Simulation summary

| Formula | Space group | Case | Method | Remark | Result | experimental value |
|---|---|---|---|---|---|---|
| ZrO2 | P42/nmc | (100) surface, 9.0 Å film | DFT-PBEsol | - | valence band maximum below the vacuum level 5.16 eV | - |
| In2CS | P3m1 | (11-20) surface, 5.7 Å film | DFT-PBEsol | - | E_vac − E_CBM 4.57 eV | - |
| Ir2 Ni1 | - | (0001) surface slab, about 13 Å thick ({111} on the underlying cubic axes), with Ru for the outermost Ir | LDA (VWN) | - | calculated band gap 0.00 eV | - |
| monoclinic tungsten diarsenide | C2/m, #12 | neutral vacant As site (6-fold site), 36-atom cell | AM05 | - | DOS within ~0.4 eV of E_F 0.478 states/eV per atom | - |
| (11-20) wurtzite zinc selenide surface | - | 6.0 Å film | DFT (LDA) | - | E_vac − E_CBM 3.48 eV | ZnSe (cubic, F-43m): electron affinity = 4.09 eV |
| tetragonal Hf1 N3 Ti2 | I4/mmm, #139 | vanadium substituting for Hf, 1 in 5 | DFT-PBE | - | DOS within ~0.4 eV of E_F 0.418 states/eV per atom | - |
| (010) monoclinic As1 Ga1 In2 Sb2 surface | Cm, #8 | 9.0 Å film | DFT-PBE | - | E_vac − E_CBM 3.90 eV | - |
| SrAgCuSi | R3m | - | DFT (LDA) | - | ΔH_f -0.25 eV per atom | - |
| trigonal As3 B2 Ga1 | P3m1, #156 | neutral H in an interstitial position, 24-atom cell, from the pure elements | DFT-r2SCAN | doubtful: it includes the strain energy of another functional's geometry | formation energy 1.61 eV | - |
| BiSbTe3 | - | neutral Bi-on-Sb antisite in a sheet, 20-atom cell, from the pure elements | MACE-MPA-0 (machine-learned potential) | - | formation energy -0.29 eV | - |
| hexagonal Ag1 Ge1 Sc1 | P-62m, #189 | - | DFT-PBEsol | - | DOS within ~0.2 eV of E_F 0.193 states/eV per atom | - |
| (010) orthorhombic ordered Sr0.5Ca0.5H2 surface | Pmc2_1, #26 | 13.9 Å film | BLYP+D3(BJ) | - | surface energy 1.03 J/m2 | - |
| (001) cubic tellurium surface | Pm-3m, #221 | 9.6 Å film | DFT-PBE | - | mean nearest-neighbour (NN) spacing 3.050 Å; height difference between the highest and lowest nuclei in the film 6.099 Å; minimum interatomic distance 3.050 Å | - |
| trigonal C2 Si1 Zr1 | P3m1, #156 | P substituting for C (site 6 of 6), 1 in 18 | DFT-PBEsol | doubtful: the moment doesn't fit the electron count, so bands are partly filled on this k-mesh | total spin moment per cell 0.750 μ_B; largest local spin magnetic moment μ_spin 0.146 μ_B | - |
| trigonal Ba2 Mn1 O6 Sn1 | P-3m1, #164 | - | DFT-r2SCAN | - | total magnetic moment per atom 0.30 μB per atom | - |
| SnSeS | Imma | (110) surface, 5.4 Å film | PBE+D3(BJ) | doubtful: it includes the strain energy of another functional's geometry | surface energy 0.45 J/m2 | - |